[DFT (PBEsol)] La4Sn3Ge (space group Cm): bulk modulus = 64 GPa
[DFT (PBEsol)] BaCaS4 (space group P2/c): bulk modulus = 43 GPa
[DFT (PBEsol)] Cd5HgSe4Te2 (space group P3m1): bulk modulus = 47 GPa
[DFT (PBEsol)] monoclinic In3Al2LaTe6 (space group Cm): bulk modulus = 37 GPa
[DFT (PBEsol)] tetragonal MgCsRbBrCl3 (space group I4mm): bulk modulus = 19 GPa
[DFT (PBEsol)] Pb3CdS4 (space group C2/m): bulk modulus = 63 GPa
[hybrid DFT (HSE06)] rhombohedral Y2SiS (space group R-3m): bulk modulus = 73 GPa
[PET-MAD-S 1.6 (machine-learned potential)] SrMgPtGe2 (space group I-4m2): bulk modulus = 72 GPa
[DFT (PBEsol)] SrAgIn (space group Imm2): bulk modulus = 47 GPa
[DFT (r2SCAN)] Bi3Sb2Te (space group P-3m1): bulk modulus = 55 GPa
[PET-OMat-S (machine-learned potential)] tetragonal NiMg5 (space group P4/mmm): bulk modulus = 43 GPa
[PET-OMat-S (machine-learned potential)] tetragonal AuRb2Br (space group P4/mmm): bulk modulus = 13 GPa
[PET-OMat-S (machine-learned potential)] cubic CuMoVTa (space group F-43m): bulk modulus = 174 GPa
[MACE-MPA-0 (machine-learned potential)] Y2CuAl3 (space group Cm): bulk modulus = 71 GPa
[DFT (PBEsol)] tetragonal PdTa (space group P4/mmm): bulk modulus = 230 GPa
[DFT (PBEsol)] tetragonal AlIn4P5 (space group I-4m2): bulk modulus = 71 GPa
[HISS] AlRh2NiC (space group P4/mmm): bulk modulus = 257 GPa
[DFT (PBEsol)] tetragonal BeZnSi2As4 (space group I-4): bulk modulus = 79 GPa
[PET-MAD-S 1.6 (machine-learned potential)] cubic InCuAgHf (space group F-43m): bulk modulus = 114 GPa
[DFT (PBEsol)] orthorhombic Pd3AuW2 (space group Pmm2): bulk modulus = 264 GPa
[DFT (r2SCAN)] cubic Cd3MgSe4 (space group P-43m): bulk modulus = 52 GPa
[PET-MAD-S 1.6 (machine-learned potential)] HfCu3S4 (space group I-42m): bulk modulus = 82 GPa
[GFN1-xTB (tight binding)] rhombohedral NbTi7C4 (space group R3m): bulk modulus = 199 GPa
[DFT (PBEsol)] rhombohedral Tl2O6BrCl (space group R3m): bulk modulus = 19 GPa
[hybrid DFT (HSE06)] TiRh2Zn (space group Pmmm): bulk modulus = 203 GPa
[DFT (r2SCAN)] dhcp Pd: bulk modulus = 186 GPa [measured: Pd (Fm-3m): bulk modulus = 193 GPa (compressibility)]
[DFT (PBEsol)] Mg2HgZnS4 (space group I-42m): bulk modulus = 63 GPa
[DFT (PBEsol)] tetragonal AlNi5As (space group P4/mmm): bulk modulus = 193 GPa
[PET-OMat-S+D3(BJ) (machine-learned potential)] trigonal Zn7HgS6Te2 (space group P3m1): bulk modulus = 62 GPa
[PET-MAD-S 1.6 (machine-learned potential)] orthorhombic Cd3MgS2Te2 (space group Amm2): bulk modulus = 46 GPa
[PET-OMAD-S+D3(BJ) (machine-learned potential)] triclinic Sb2Te2SeS (space group P-1): bulk modulus = 40 GPa
[DFT (PBEsol)] rhombohedral Al5PAsSb3 (space group R3m): bulk modulus = 61 GPa